Calculated properties

| Compound | Case | Method | Result |
|---|---|---|---|
| gaseous La(allyl)3⁺ | doublet, cation of: tris(allyl)lanthanum | ωB97X-D3(BJ) | Hirshfeld charge on the La atom 0.77 e; least positive Hirshfeld charge on one allyl ligand -0.08 e; most positive Hirshfeld charge on one allyl ligand 0.38 e; Hirshfeld spin population on the La atom 0.09; lowest Hirshfeld spin population on one allyl ligand 0.00; highest Hirshfeld spin population on one allyl ligand 0.9 |
| gaseous LaCl2(NEt2)⁻ | doublet, anion of: dichloro(diethylamido)lanthanum | ωB97X-D3(BJ) | Hirshfeld charge on the La atom 0.22 e; Hirshfeld charge on each Cl atom -0.42 e; Hirshfeld charge on the diethylamido ligand -0.37 e; Hirshfeld spin population on the La atom 0.93; Hirshfeld spin population on each Cl atom 0.01; Hirshfeld spin population on the diethylamido ligand 0.05 |